Computed values

HISS gives O_N at an interfacial N dangling bond with Si2Ga back-bonds in Si3N4 on the polar faces of Al0.25Ga0.75N (amorphous Si3N4 on Al0.25Ga0.75N(0001) (metal polarity), interface 1, 1.1 Å into the Si3N4) (remark: one site in one model; not checked against measurements) a passivation reaction energy (negative if exothermic) exchanging atoms with O2 molecules and N2 molecules at a Fermi level at mid-gap of Al0.25Ga0.75N of -4.07 eV.